We ran r2SCAN+SOC on CaHgO8S2 in P-3m1, No. 164 and found that its r2SCAN gap with SOC is 2.93 eV. We ran r2SCAN+SOC on TlAgCuBr3 in P21/m and found that its r2SCAN gap with SOC is 2.00 eV. When As2GeSe4 in R-3m, No. 166 is calculated with r2SCAN+SOC, the r2SCAN gap with SOC is 0.57 eV. When AcCl6Cs2Rb in C2/m, No. 12 is calculated with r2SCAN+SOC, the r2SCAN gap with SOC is 5.78 eV. We ran r2SCAN+SOC on Br3HTl2 in C2/c, No. 15 and found that its r2SCAN gap with SOC is 2.72 eV. When CoIO6Ra in P312, No. 149 is calculated with r2SCAN+SOC, the r2SCAN gap with SOC is 2.02 eV. We ran r2SCAN+SOC on C2H6O6S2Zn in Cc, No. 9 and found that its r2SCAN gap with SOC is 4.33 eV. We ran r2SCAN+SOC on SnO in P212121 and found that its r2SCAN gap with SOC is 0.92 eV. Measurements on SnO (P4/nmm) find a band gap of 0.7 eV. We ran r2SCAN+SOC on AsIrSe in P213, No. 198 and found that its r2SCAN gap with SOC is 1.58 eV. We ran r2SCAN+SOC on C8H16O5Sn in C2/c and found that its r2SCAN gap with SOC is 3.58 eV. We ran r2SCAN+SOC on Mg2CdSe3 in Cc and found that its r2SCAN gap with SOC is 2.40 eV. When Cs2NaBi in Cmcm is calculated with r2SCAN+SOC, the r2SCAN gap with SOC is 0.28 eV.